## the reaction Mo(CH2CHCH2)Cp(CO)2* → MoCp(CO)2* + CH2CHCH2* on Mo(110) precovered with 4.6 H per nm², 1.75 nm² cell
harmonic transition-state theory on r²SCAN+rVV10//rev-vdW-DF2 results
remark: the same calculation in rev-vdW-DF2 missed its lab check on clean surfaces' barriers; a bond is so stretched that an adsorbate may be little more than its pieces; an adsorbed state may be short-lived; only an estimate, as no saddle converged; may be too fast, as any rise to the separated fragments isn't counted
log10 of the forward rate constant in s⁻¹ (200 °C): 10.7
log10 of the forward rate constant in s⁻¹ (300 °C): 11.0
log10 of the forward rate constant in s⁻¹ (400 °C): 11.2

## the reaction RuCp(CO)* → Ru(Cp)* + CO* on Ru(0001)
harmonic transition-state theory on RPBE//rev-vdW-DF2 results
log10 of the forward rate constant in s⁻¹ (200 °C): 11.6
log10 of the forward rate constant in s⁻¹ (300 °C): 11.9
log10 of the forward rate constant in s⁻¹ (400 °C): 12.1
log10 of the backward rate constant in s⁻¹ (300 °C, per site at unit coverages): 8.1

## conversion of Al(CH3)* + H* to Al* + CH4* over RuAl(100) with Al termination
harmonic transition-state theory on RPBE//rev-vdW-DF2 results
remark: a lower minimum lies just before the saddle
log10 of the forward rate constant in s⁻¹ (200 °C, per site at unit coverages): -1.5
log10 of the forward rate constant in s⁻¹ (300 °C, per site at unit coverages): 1.1
log10 of the forward rate constant in s⁻¹ (400 °C, per site at unit coverages): 3.0

## BHF* dissociation to BF* + H* at the (211) surface of rhodium
harmonic transition-state theory on RPBE//rev-vdW-DF2 results
remark: the saddle is mainly another motion than the bond's breaking
log10 of the forward rate constant in s⁻¹ (200 °C): 12.7
log10 of the forward rate constant in s⁻¹ (300 °C): 12.7
log10 of the forward rate constant in s⁻¹ (400 °C): 12.7
log10 of the backward rate constant in s⁻¹ (300 °C, per site at unit coverages): 1.6

## elementary step HCHO* → CH2* + O* on the Ni-terminated (100) surface of δ-Ni2Si (axes b < a < c)
harmonic transition-state theory on r²SCAN+rVV10//rev-vdW-DF2 results
remark: the same calculation in rev-vdW-DF2 missed its lab check on barriers
log10 of the forward rate constant in s⁻¹ (200 °C): 6.5
log10 of the forward rate constant in s⁻¹ (300 °C): 7.7
log10 of the forward rate constant in s⁻¹ (400 °C): 8.5
log10 of the backward rate constant in s⁻¹ (300 °C, per site at unit coverages): 1.9
log10 of the reaction probability per collision from the gas (300 °C): 0.0

## the reaction CCHCHCHC* → CHCHCHC* + C* on Si/Ti-terminated C54-TiSi2(131) (axes a < b < c)
harmonic transition-state theory on optB88-vdW//rev-vdW-DF2 results
remark: the same calculation in rev-vdW-DF2 missed its lab check on barriers
log10 of the forward rate constant in s⁻¹ (200 °C): -4.2
log10 of the forward rate constant in s⁻¹ (300 °C): -1.2
log10 of the forward rate constant in s⁻¹ (400 °C): 1.0

## CHC(O)CHO* dissociation to CHC(O)CO* + H* at the (111) surface of copper
harmonic transition-state theory on rev-vdW-DF2 results
remark: this method missed its lab check on barriers
log10 of the forward rate constant in s⁻¹ (200 °C): 3.9
log10 of the forward rate constant in s⁻¹ (300 °C): 5.5
log10 of the forward rate constant in s⁻¹ (400 °C): 6.7
log10 of the backward rate constant in s⁻¹ (300 °C, per site at unit coverages): 9.3

## TiNF3* → TiNF2* + F* on N/Ti-terminated TiN(100)
harmonic transition-state theory on r²SCAN+rVV10//rev-vdW-DF2 results
remark: the same calculation in rev-vdW-DF2 missed its lab check on barriers
log10 of the forward rate constant in s⁻¹ (200 °C): -3.3
log10 of the forward rate constant in s⁻¹ (300 °C): -0.4
log10 of the forward rate constant in s⁻¹ (400 °C): 1.6
log10 of the backward rate constant in s⁻¹ (300 °C, per site at unit coverages): 5.2